Relaxed structures from a DFT study of CO adsorbed on Ir(111) precovered with 7.8 CO per nm²

They can include metastable forms and reference structures, such as a clean host or a free molecule. Learned potentials proposed many of the starting structures, and made any amorphous part.

A slab (C9Ir96O9), relaxed in rev-vdW-DF2 with the first 64 atoms held:
114
Lattice="10.9144 0 0 -5.4572 9.4522 0 0 0 27.5" pbc="T T F"
Ir 1.364 0.788 6
Ir 4.093 0.788 6
Ir 6.822 0.788 6
Ir 9.55 0.788 6
Ir 0 3.151 6
Ir 2.729 3.151 6
Ir 5.457 3.151 6
Ir 8.186 3.151 6
Ir -1.364 5.514 6
Ir 1.364 5.514 6
Ir 4.093 5.514 6
Ir 6.822 5.514 6
Ir -2.729 7.877 6
Ir 0 7.877 6
Ir 2.729 7.877 6
Ir 5.457 7.877 6
Ir 0 0 8.228
Ir 2.729 0 8.228
Ir 5.457 0 8.228
Ir 8.186 0 8.228
Ir -1.364 2.363 8.228
Ir 1.364 2.363 8.228
Ir 4.093 2.363 8.228
Ir 6.822 2.363 8.228
Ir -2.729 4.726 8.228
Ir 0 4.726 8.228
Ir 2.729 4.726 8.228
Ir 5.457 4.726 8.228
Ir -4.093 7.089 8.228
Ir -1.364 7.089 8.228
Ir 1.364 7.089 8.228
Ir 4.093 7.089 8.228
Ir 0 1.575 10.456
Ir 2.729 1.575 10.456
Ir 5.457 1.575 10.456
Ir 8.186 1.575 10.456
Ir -1.364 3.938 10.456
Ir 1.364 3.938 10.456
Ir 4.093 3.938 10.456
Ir 6.822 3.938 10.456
Ir -2.729 6.301 10.456
Ir 0 6.301 10.456
Ir 2.729 6.301 10.456
Ir 5.457 6.301 10.456
Ir -4.093 8.665 10.456
Ir -1.364 8.665 10.456
Ir 1.364 8.665 10.456
Ir 4.093 8.665 10.456
Ir 1.364 0.788 12.684
Ir 4.093 0.788 12.684
Ir 6.822 0.788 12.684
Ir 9.55 0.788 12.684
Ir 0 3.151 12.684
Ir 2.729 3.151 12.684
Ir 5.457 3.151 12.684
Ir 8.186 3.151 12.684
Ir -1.364 5.514 12.684
Ir 1.364 5.514 12.684
Ir 4.093 5.514 12.684
Ir 6.822 5.514 12.684
Ir -2.729 7.877 12.684
Ir 0 7.877 12.684
Ir 2.729 7.877 12.684
Ir 5.457 7.877 12.684
Ir 8.167 0.004 14.906
Ir 1.374 2.362 14.884
Ir 4.106 2.352 14.885
Ir 9.542 2.361 14.881
Ir -2.724 4.721 14.888
Ir 0.02 4.731 14.906
Ir 2.719 4.728 14.908
Ir 5.462 4.713 14.881
Ir -4.079 7.103 14.888
Ir -1.345 7.099 14.906
Ir 4.074 7.085 14.885
Ir -2.723 9.439 14.905
Ir 0.011 9.448 14.945
Ir 5.454 9.445 14.881
Ir 6.827 2.357 14.958
Ir 1.36 7.077 14.957
Ir 0.016 1.57 17.026
Ir 2.723 1.57 17.028
Ir -1.35 3.926 17.029
Ir 4.109 3.931 17.035
Ir -2.731 6.299 17.028
Ir 5.474 6.302 17.018
Ir 4.109 8.653 17.026
Ir 1.398 8.658 17.242
Ir 5.434 1.61 17.271
Ir 8.257 1.586 17.291
Ir 1.382 3.873 17.28
Ir 6.839 3.995 17.297
Ir -0.023 6.257 17.282
Ir 2.797 6.275 17.288
Ir -4.139 8.658 17.299
Ir -1.399 8.661 17.265
C 8.594 1.683 19.108
C 5.286 1.818 19.105
C 1.452 3.504 19.093
C 6.913 4.363 19.109
C -0.196 6.027 19.108
C 3.134 6.151 19.104
C 1.489 8.646 19.091
C -4.498 8.669 19.113
C -1.553 8.656 19.107
O 8.814 1.772 20.24
O 5.205 1.964 20.248
O 1.509 3.246 20.219
O 6.973 4.608 20.238
O -0.296 5.866 20.249
O 3.355 6.056 20.235
O 1.536 8.634 20.245
O -4.758 8.678 20.24
O -1.652 8.656 20.258

A slab (C9Ir96O9), relaxed in rev-vdW-DF2 with the first 64 atoms held:
114
Lattice="10.9144 0 0 -5.4572 9.4522 0 0 0 27.5" pbc="T T F"
Ir 1.364 0.788 6
Ir 4.093 0.788 6
Ir 6.822 0.788 6
Ir 9.55 0.788 6
Ir 0 3.151 6
Ir 2.729 3.151 6
Ir 5.457 3.151 6
Ir 8.186 3.151 6
Ir -1.364 5.514 6
Ir 1.364 5.514 6
Ir 4.093 5.514 6
Ir 6.822 5.514 6
Ir -2.729 7.877 6
Ir 0 7.877 6
Ir 2.729 7.877 6
Ir 5.457 7.877 6
Ir 0 0 8.228
Ir 2.729 0 8.228
Ir 5.457 0 8.228
Ir 8.186 0 8.228
Ir -1.364 2.363 8.228
Ir 1.364 2.363 8.228
Ir 4.093 2.363 8.228
Ir 6.822 2.363 8.228
Ir -2.729 4.726 8.228
Ir 0 4.726 8.228
Ir 2.729 4.726 8.228
Ir 5.457 4.726 8.228
Ir -4.093 7.089 8.228
Ir -1.364 7.089 8.228
Ir 1.364 7.089 8.228
Ir 4.093 7.089 8.228
Ir 0 1.575 10.456
Ir 2.729 1.575 10.456
Ir 5.457 1.575 10.456
Ir 8.186 1.575 10.456
Ir -1.364 3.938 10.456
Ir 1.364 3.938 10.456
Ir 4.093 3.938 10.456
Ir 6.822 3.938 10.456
Ir -2.729 6.301 10.456
Ir 0 6.301 10.456
Ir 2.729 6.301 10.456
Ir 5.457 6.301 10.456
Ir -4.093 8.665 10.456
Ir -1.364 8.665 10.456
Ir 1.364 8.665 10.456
Ir 4.093 8.665 10.456
Ir 1.364 0.788 12.684
Ir 4.093 0.788 12.684
Ir 6.822 0.788 12.684
Ir 9.55 0.788 12.684
Ir 0 3.151 12.684
Ir 2.729 3.151 12.684
Ir 5.457 3.151 12.684
Ir 8.186 3.151 12.684
Ir -1.364 5.514 12.684
Ir 1.364 5.514 12.684
Ir 4.093 5.514 12.684
Ir 6.822 5.514 12.684
Ir -2.729 7.877 12.684
Ir 0 7.877 12.684
Ir 2.729 7.877 12.684
Ir 5.457 7.877 12.684
Ir 2.748 -0.001 14.878
Ir 1.367 2.365 14.883
Ir 4.113 2.36 14.881
Ir 9.537 2.355 14.882
Ir 0.02 4.73 14.91
Ir 2.717 4.727 14.911
Ir 5.454 4.716 14.882
Ir 8.192 4.713 14.887
Ir -4.09 7.083 14.862
Ir -1.339 7.096 14.902
Ir 4.074 7.095 14.902
Ir 5.44 9.447 14.88
Ir 6.825 2.356 14.951
Ir 1.368 7.083 14.959
Ir 0.011 9.444 14.955
Ir 2.725 9.444 14.951
Ir 0.027 1.565 17.026
Ir 2.719 1.562 17.025
Ir -1.354 3.927 17.031
Ir 4.104 3.929 17.035
Ir -2.744 6.311 17.024
Ir 5.494 6.307 17.024
Ir -4.081 8.656 17.021
Ir 1.374 8.658 17.241
Ir 5.424 1.608 17.273
Ir 8.24 1.604 17.279
Ir 1.376 3.865 17.287
Ir 6.835 4.003 17.299
Ir -0.031 6.26 17.278
Ir 2.778 6.26 17.267
Ir -1.423 8.664 17.294
Ir 4.176 8.659 17.291
C 5.221 1.806 19.103
C 8.452 1.801 19.107
C 1.383 3.461 19.095
C 6.838 4.402 19.106
C -0.252 6.043 19.102
C 3.011 6.043 19.091
C 1.378 8.646 19.092
C 4.561 8.645 19.1
C -1.801 8.652 19.106
O 5.09 1.944 20.243
O 8.592 1.939 20.246
O 1.388 3.176 20.215
O 6.841 4.672 20.23
O -0.395 5.888 20.239
O 3.16 5.892 20.228
O -2.055 8.65 20.233
O 1.38 8.638 20.248
O 4.822 8.643 20.227

A slab (C9Ir96O9), relaxed in rev-vdW-DF2 with the first 64 atoms held:
114
Lattice="10.9144 0 0 -5.4572 9.4522 0 0 0 27.5" pbc="T T F"
Ir 1.364 0.788 6
Ir 4.093 0.788 6
Ir 6.822 0.788 6
Ir 9.55 0.788 6
Ir 0 3.151 6
Ir 2.729 3.151 6
Ir 5.457 3.151 6
Ir 8.186 3.151 6
Ir -1.364 5.514 6
Ir 1.364 5.514 6
Ir 4.093 5.514 6
Ir 6.822 5.514 6
Ir -2.729 7.877 6
Ir 0 7.877 6
Ir 2.729 7.877 6
Ir 5.457 7.877 6
Ir 0 0 8.228
Ir 2.729 0 8.228
Ir 5.457 0 8.228
Ir 8.186 0 8.228
Ir -1.364 2.363 8.228
Ir 1.364 2.363 8.228
Ir 4.093 2.363 8.228
Ir 6.822 2.363 8.228
Ir -2.729 4.726 8.228
Ir 0 4.726 8.228
Ir 2.729 4.726 8.228
Ir 5.457 4.726 8.228
Ir -4.093 7.089 8.228
Ir -1.364 7.089 8.228
Ir 1.364 7.089 8.228
Ir 4.093 7.089 8.228
Ir 0 1.575 10.456
Ir 2.729 1.575 10.456
Ir 5.457 1.575 10.456
Ir 8.186 1.575 10.456
Ir -1.364 3.938 10.456
Ir 1.364 3.938 10.456
Ir 4.093 3.938 10.456
Ir 6.822 3.938 10.456
Ir -2.729 6.301 10.456
Ir 0 6.301 10.456
Ir 2.729 6.301 10.456
Ir 5.457 6.301 10.456
Ir -4.093 8.665 10.456
Ir -1.364 8.665 10.456
Ir 1.364 8.665 10.456
Ir 4.093 8.665 10.456
Ir 1.364 0.788 12.684
Ir 4.093 0.788 12.684
Ir 6.822 0.788 12.684
Ir 9.55 0.788 12.684
Ir 0 3.151 12.684
Ir 2.729 3.151 12.684
Ir 5.457 3.151 12.684
Ir 8.186 3.151 12.684
Ir -1.364 5.514 12.684
Ir 1.364 5.514 12.684
Ir 4.093 5.514 12.684
Ir 6.822 5.514 12.684
Ir -2.729 7.877 12.684
Ir 0 7.877 12.684
Ir 2.729 7.877 12.684
Ir 5.457 7.877 12.684
Ir 2.742 0.011 14.885
Ir 5.48 0.013 14.912
Ir 10.893 0.002 14.892
Ir 1.369 2.358 14.885
Ir 4.095 2.352 14.918
Ir 6.83 2.36 14.945
Ir 9.537 2.368 14.906
Ir -0.006 4.723 14.884
Ir 2.736 4.722 14.889
Ir 5.468 4.715 14.885
Ir -4.083 7.076 14.88
Ir -1.366 7.082 14.883
Ir 1.367 7.095 14.882
Ir 4.1 7.092 14.888
Ir -2.723 4.716 14.961
Ir 2.725 9.447 14.951
Ir 0.015 1.568 17.032
Ir -0.006 6.307 17.02
Ir 5.484 6.305 17.029
Ir -4.084 8.659 17.019
Ir -1.361 8.652 17.028
Ir 1.37 3.934 17.104
Ir 4.102 3.937 17.105
Ir 2.739 6.287 17.099
Ir 8.223 1.563 17.247
Ir 2.687 1.529 17.297
Ir 5.431 1.56 17.263
Ir -1.298 3.949 17.284
Ir 6.798 3.968 17.264
Ir -2.715 6.357 17.302
Ir 1.357 8.599 17.287
Ir 4.155 8.616 17.3
C 2.734 4.728 18.509
C 2.337 1.451 19.114
C 5.294 1.499 19.107
C 8.329 1.522 19.093
C -0.972 4.04 19.107
C 6.641 4.153 19.103
C -2.653 6.719 19.116
C 1.254 8.257 19.105
C 4.435 8.389 19.116
O 2.751 4.719 19.705
O 2.083 1.396 20.239
O 8.391 1.489 20.247
O -0.768 4.127 20.241
O 6.553 4.284 20.247
O -2.602 6.962 20.245
O 1.196 8.023 20.235
O 4.627 8.227 20.244
O 5.207 1.452 20.258

A slab (C9Ir96O9), relaxed in rev-vdW-DF2 with the first 64 atoms held:
114
Lattice="10.9144 0 0 -5.4572 9.4522 0 0 0 27.5" pbc="T T F"
Ir 1.364 0.788 6
Ir 4.093 0.788 6
Ir 6.822 0.788 6
Ir 9.55 0.788 6
Ir 0 3.151 6
Ir 2.729 3.151 6
Ir 5.457 3.151 6
Ir 8.186 3.151 6
Ir -1.364 5.514 6
Ir 1.364 5.514 6
Ir 4.093 5.514 6
Ir 6.822 5.514 6
Ir -2.729 7.877 6
Ir 0 7.877 6
Ir 2.729 7.877 6
Ir 5.457 7.877 6
Ir 0 0 8.228
Ir 2.729 0 8.228
Ir 5.457 0 8.228
Ir 8.186 0 8.228
Ir -1.364 2.363 8.228
Ir 1.364 2.363 8.228
Ir 4.093 2.363 8.228
Ir 6.822 2.363 8.228
Ir -2.729 4.726 8.228
Ir 0 4.726 8.228
Ir 2.729 4.726 8.228
Ir 5.457 4.726 8.228
Ir -4.093 7.089 8.228
Ir -1.364 7.089 8.228
Ir 1.364 7.089 8.228
Ir 4.093 7.089 8.228
Ir 0 1.575 10.456
Ir 2.729 1.575 10.456
Ir 5.457 1.575 10.456
Ir 8.186 1.575 10.456
Ir -1.364 3.938 10.456
Ir 1.364 3.938 10.456
Ir 4.093 3.938 10.456
Ir 6.822 3.938 10.456
Ir -2.729 6.301 10.456
Ir 0 6.301 10.456
Ir 2.729 6.301 10.456
Ir 5.457 6.301 10.456
Ir -4.093 8.665 10.456
Ir -1.364 8.665 10.456
Ir 1.364 8.665 10.456
Ir 4.093 8.665 10.456
Ir 1.364 0.788 12.684
Ir 4.093 0.788 12.684
Ir 6.822 0.788 12.684
Ir 9.55 0.788 12.684
Ir 0 3.151 12.684
Ir 2.729 3.151 12.684
Ir 5.457 3.151 12.684
Ir 8.186 3.151 12.684
Ir -1.364 5.514 12.684
Ir 1.364 5.514 12.684
Ir 4.093 5.514 12.684
Ir 6.822 5.514 12.684
Ir -2.729 7.877 12.684
Ir 0 7.877 12.684
Ir 2.729 7.877 12.684
Ir 5.457 7.877 12.684
Ir -0.002 0.004 14.913
Ir 2.733 0.002 14.915
Ir 8.202 0.004 14.904
Ir 9.548 2.348 14.945
Ir 1.357 2.357 14.908
Ir 4.086 2.363 14.908
Ir 6.834 2.36 14.891
Ir -2.709 4.732 14.907
Ir -0.007 4.716 14.911
Ir 2.729 4.703 14.889
Ir 5.464 4.716 14.882
Ir -4.074 7.102 14.885
Ir 1.355 7.086 14.881
Ir 4.096 7.096 14.874
Ir -0.01 9.444 14.887
Ir -1.358 7.072 14.959
Ir 5.471 1.578 17.033
Ir 1.391 3.936 17.045
Ir 6.815 3.935 17.033
Ir 2.75 6.294 17.018
Ir 5.461 6.296 17.017
Ir -4.09 8.653 17.048
Ir 1.375 8.654 17.028
Ir -1.367 3.939 17.238
Ir 0.017 1.551 17.262
Ir 2.753 1.591 17.27
Ir 8.127 1.557 17.295
Ir 4.124 3.974 17.288
Ir -2.776 6.312 17.286
Ir 0.077 6.288 17.293
Ir 4.096 8.6 17.281
Ir -1.328 8.672 17.266
C -0.007 1.421 19.105
C 7.769 1.46 19.107
C 2.83 1.719 19.11
C -1.437 3.969 19.088
C 4.319 4.268 19.105
C 0.506 6.216 19.093
C -3.141 6.401 19.1
C 4.033 8.229 19.094
C -1.126 8.707 19.104
O 7.526 1.383 20.236
O -1.493 3.992 20.242
O 4.465 4.482 20.231
O 0.799 6.166 20.211
O -3.384 6.484 20.227
O 3.983 7.97 20.219
O -0.047 1.319 20.256
O 2.893 1.815 20.26
O -0.98 8.709 20.25

A slab (C9Ir96O9), relaxed in rev-vdW-DF2 with the first 64 atoms held:
114
Lattice="10.9144 0 0 -5.4572 9.4522 0 0 0 27.5" pbc="T T F"
Ir 1.364 0.788 6
Ir 4.093 0.788 6
Ir 6.822 0.788 6
Ir 9.55 0.788 6
Ir 0 3.151 6
Ir 2.729 3.151 6
Ir 5.457 3.151 6
Ir 8.186 3.151 6
Ir -1.364 5.514 6
Ir 1.364 5.514 6
Ir 4.093 5.514 6
Ir 6.822 5.514 6
Ir -2.729 7.877 6
Ir 0 7.877 6
Ir 2.729 7.877 6
Ir 5.457 7.877 6
Ir 0 0 8.228
Ir 2.729 0 8.228
Ir 5.457 0 8.228
Ir 8.186 0 8.228
Ir -1.364 2.363 8.228
Ir 1.364 2.363 8.228
Ir 4.093 2.363 8.228
Ir 6.822 2.363 8.228
Ir -2.729 4.726 8.228
Ir 0 4.726 8.228
Ir 2.729 4.726 8.228
Ir 5.457 4.726 8.228
Ir -4.093 7.089 8.228
Ir -1.364 7.089 8.228
Ir 1.364 7.089 8.228
Ir 4.093 7.089 8.228
Ir 0 1.575 10.456
Ir 2.729 1.575 10.456
Ir 5.457 1.575 10.456
Ir 8.186 1.575 10.456
Ir -1.364 3.938 10.456
Ir 1.364 3.938 10.456
Ir 4.093 3.938 10.456
Ir 6.822 3.938 10.456
Ir -2.729 6.301 10.456
Ir 0 6.301 10.456
Ir 2.729 6.301 10.456
Ir 5.457 6.301 10.456
Ir -4.093 8.665 10.456
Ir -1.364 8.665 10.456
Ir 1.364 8.665 10.456
Ir 4.093 8.665 10.456
Ir 1.364 0.788 12.684
Ir 4.093 0.788 12.684
Ir 6.822 0.788 12.684
Ir 9.55 0.788 12.684
Ir 0 3.151 12.684
Ir 2.729 3.151 12.684
Ir 5.457 3.151 12.684
Ir 8.186 3.151 12.684
Ir -1.364 5.514 12.684
Ir 1.364 5.514 12.684
Ir 4.093 5.514 12.684
Ir 6.822 5.514 12.684
Ir -2.729 7.877 12.684
Ir 0 7.877 12.684
Ir 2.729 7.877 12.684
Ir 5.457 7.877 12.684
Ir 2.739 0.008 14.886
Ir 5.472 0.009 14.892
Ir 8.196 0.007 14.907
Ir 10.895 0.002 14.895
Ir 1.367 2.366 14.885
Ir 4.093 2.352 14.924
Ir 6.829 2.368 14.939
Ir 9.541 2.372 14.905
Ir -0.006 4.743 14.917
Ir 2.732 4.718 14.886
Ir 5.469 4.714 14.883
Ir -4.08 7.077 14.879
Ir -1.364 7.076 14.903
Ir 1.362 7.087 14.885
Ir 4.103 7.085 14.883
Ir -2.715 4.722 14.966
Ir 0.014 1.566 17.034
Ir 5.481 6.306 17.023
Ir 1.388 8.647 17.039
Ir -4.092 8.665 17.025
Ir -1.361 8.667 17.03
Ir 1.372 3.929 17.103
Ir 4.104 3.937 17.108
Ir 2.745 6.309 17.094
Ir 2.691 1.531 17.293
Ir 5.441 1.531 17.273
Ir 8.216 1.54 17.266
Ir -1.318 3.931 17.256
Ir 6.79 3.957 17.26
Ir -2.746 6.356 17.305
Ir 0.022 6.356 17.272
Ir 4.131 8.616 17.291
C 2.758 4.713 18.5
C 5.33 1.275 19.104
C 8.285 1.429 19.108
C 2.354 1.468 19.113
C -1.06 3.92 19.093
C 6.573 4.055 19.1
C -2.849 6.688 19.122
C 0.235 6.66 19.09
C 4.295 8.304 19.11
O 2.759 4.721 19.696
O 5.247 1.092 20.242
O 2.111 1.426 20.241
O -0.899 3.936 20.237
O 6.44 4.12 20.245
O 0.377 6.882 20.214
O 4.42 8.076 20.235
O 8.325 1.355 20.26
O -2.914 6.912 20.254
